{"compound": "(101)-oriented alpha-cristobalite SiO2 with a silanol number of 4.9 OH/nm2 (all single silanols)", "system": "reaction O-AlMe(OiPr)* + NH2 → O-Al(OiPr)(CH2)* + NH3 (hydrogen abstraction by a radical; following O-H* + AlMe2(OiPr) → O-AlMe(OiPr)* + CH4; the grafted Al is bonded to one O and one OH of the surface), 1.63 nm² cell", "method": "r2SCAN+rVV10", "remark": "not checked against measurements", "adsorption energy before reaction (negative if bound) [eV]": -0.82}
{"compound": "H-terminated Si(100)-(2×1) with one H per dimer atom", "system": "reaction Si-H* + InCp → Si-In* + CpH (ligand exchange on a hydrogen-ended surface), 1.18 nm² cell", "method": "HSE06-D3(BJ)//r2SCAN+rVV10", "remark": "not checked against measurements", "adsorption energy before reaction (negative if bound) [eV]": -0.43, "reaction energy (from the separated reactants to the separated products) [eV]": 0.48, "reaction energy (from the separated reactants to the adsorbed products, before desorption) [eV]": -0.05, "desorption energy of the gaseous product [eV]": 0.53}
{"compound": "bare NiO(100) surface", "system": "etch step SF6(g) → 2 F (each on 1 Ni) + SF4 (on 1 Ni), where the SF4 is held only through its F, with no bond from its S to the surface (SF6 breaking its S-F bond), 1.38 nm² cell", "method": "HSE06-D3(BJ)//r2SCAN+rVV10", "remark": "not checked against measurements; its electronic state is in doubt; no Hubbard U", "adsorption energy before reaction (negative if bound) [eV]": -0.28, "reaction energy (from the separated reactants to the product) [eV]": 1.03}
{"compound": "bare GaP(110)", "system": "etch step *PH + HCl(g) → Cl (on 1 Ga) + *PH-H (HCl splitting its H-Cl bond; once the site has reacted with 1 HCl), 1.25 nm² cell", "method": "RPBE//r2SCAN+rVV10", "remark": "not checked against measurements", "adsorption energy before reaction (negative if bound) [eV]": -0.25, "reaction energy (from the separated reactants to the product) [eV]": -0.01}
{"compound": "bare GaAs(110) surface", "system": "reaction TiCl4 → TiCl3* + Cl* (dissociative adsorption), 1.35 nm² cell", "method": "HSE06-D3(BJ)//r2SCAN+rVV10", "remark": "not checked against measurements", "adsorption energy before reaction (negative if bound) [eV]": -1.25, "reaction energy (from the separated reactants to the product) [eV]": -1.42}
{"compound": "amorphous Si3N4 with F and NH surface densities of 4.3 and 4.3 nm⁻², respectively", "system": "etch step (*N)SiF3 + ClF3(g) → *N(ClF2) + SiF4(g) (ClF3 breaking the last Si-N back bond; once the site has reacted with 2 HF), at the Si that starts bonded to F at 1.57, F at 1.58, F at 1.58 and N at 1.67 Å, whose 1.67 Å bond breaks, 1.16 nm² cell", "method": "r2SCAN+rVV10", "remark": "not checked against measurements; one patch of a glass that a learned potential made; one site of one small amorphous model; the surface is metastable, as it has a lower form", "adsorption energy before reaction (negative if bound) [eV]": -0.64}
{"compound": "slab of Ge(110) whose top-layer atoms are each capped with one H", "system": "etch step (*Ge)(*GeH)2GeH + HBr(g) → (*GeH)2GeHBr + *GeH (HBr breaking the Ge-Ge back bond), 1.36 nm² cell", "method": "RPBE//r2SCAN+rVV10", "remark": "not checked against measurements", "adsorption energy before reaction (negative if bound) [eV]": 0.04, "reaction energy (from the separated reactants to the product) [eV]": 0.15}
{"compound": "sixfold-coordinated site on ScF3(100)", "system": "ligand transfer F* + BCl3 → Cl* + BFCl2, which hands Cl to a top Sc atom (originally bonded to 6 F), 1.62 nm² cell", "method": "r2SCAN+rVV10", "remark": "not checked against measurements", "adsorption energy before reaction (negative if bound) [eV]": -1.26, "reaction energy (from the separated reactants to the separated products) [eV]": -0.56, "reaction energy (from the separated reactants to the adsorbed products, before desorption) [eV]": -1.94, "desorption energy of the gaseous product [eV]": 1.37}
{"compound": "hydroxylated m-HfO2(-111) (2.3 terminal OH nm⁻², 2.3 bridging OH nm⁻²)", "system": "reaction O-H* + SiI4 → O-SiI3* + HI (first ligand exchange), 1.31 nm² cell", "method": "r2SCAN+rVV10", "remark": "not checked against measurements; includes a rearrangement of the surface; the reference surface relaxed to a lower form; the surface rearranged as it relaxed", "adsorption energy before reaction (negative if bound) [eV]": -1.31}
{"compound": "hydroxylated α-Al2O3(0001), with 15.3 bridging OH per nm²", "system": "reaction O-H* + Al(iPr)3 → O-Al(iPr)2* + C3H8 (first ligand exchange), 1.37 nm² cell", "method": "rev-vdW-DF2//r2SCAN+rVV10", "remark": "not checked against measurements", "adsorption energy before reaction (negative if bound) [eV]": -1.42, "reaction energy (from the separated reactants to the separated products) [eV]": -2.62, "reaction energy (from the separated reactants to the separated products, at the best site found) [eV]": -2.78, "reaction energy (from the separated reactants to the adsorbed products, before desorption) [eV]": -3.00, "desorption energy of the gaseous product [eV]": 0.38}
{"compound": "pristine wurtzite ZnO(10-10)", "system": "ligand transfer O* + POCl3 → O-POCl2* + Cl*, which hands Cl to a top Zn atom (originally bonded to 3 O), 1.34 nm² cell", "method": "ωB97M-V//r2SCAN+rVV10", "remark": "not checked against measurements", "adsorption energy before reaction (negative if bound) [eV]": -1.13, "reaction energy (from the separated reactants to the product) [eV]": -3.72}
{"compound": "bare TiN(100) surface", "system": "reaction B2H6 → H* + B2H5* (dissociative adsorption), 1.16 nm² cell", "method": "RPBE//r2SCAN+rVV10", "remark": "not checked against measurements", "adsorption energy before reaction (negative if bound) [eV]": 0.21, "reaction energy (from the separated reactants to the product) [eV]": 1.38}